Cu$_{2}$Sb, thin (001)-oriented layer, thickness ≈ 12 Å, Pb substituted for the outermost Sb by PBE -> average nearest-neighbor distance 2.621 Å, height difference Δz between the highest and lowest atoms 10.65 Å, minimum distance d$_{min}$ from a substitution site to any atom in the rest of the slab 2.944 Å
NbCd3 (Pm-3m), (111) surface, 7.3 Å film by PBEsol -> average nearest-neighbor distance 2.944 Å, slab thickness between the outermost nuclei 5.043 Å, minimum distance between any two atoms 2.889 Å
Sb4S3Te3 (Cm), sheet, 2 layers by PBE+D3(BJ) -> average nearest-neighbor distance 2.802 Å, height difference Δz between the highest and lowest atoms 16.95 Å, mean interlayer d-spacing 9.698 Å
Nb$_{3}$Te$_{4}$ (P6$_{3}$/m), (0001) surface, 9.0 Å thick by PBEsol -> average nearest-neighbor distance 2.723 Å, slab thickness between the outermost nuclei 7.939 Å, minimum distance between any two atoms 2.605 Å
ScInSe$_{3}$ (P6$_{3}$/mmc), (11$\bar{2}$0) surface, 6.5 Å thick by PBEsol -> average nearest-neighbor distance 2.559 Å, slab thickness between the outermost nuclei 4.664 Å, minimum distance between any two atoms 2.437 Å
MoWTa (Fmm2), (1 0 0) surface, 4.8 Å thick by PBEsol -> average nearest-neighbor distance 2.526 Å, slab thickness between the outermost nuclei 2.999 Å, minimum distance between any two atoms 2.475 Å
AlAg (P$\bar{3}$m1), (10$\bar{1}$0) surface, 10.3 Å thick by PBE -> average nearest-neighbor distance 2.727 Å, slab thickness between the outermost nuclei 8.453 Å, minimum distance between any two atoms 2.693 Å
PdCo$_{2}$ (P$\bar{3}$m1), (11$\bar{2}$0) surface, 5.3 Å thick by PBE -> average nearest-neighbor distance 2.416 Å, slab thickness between the outermost nuclei 4.209 Å, minimum distance between any two atoms 2.329 Å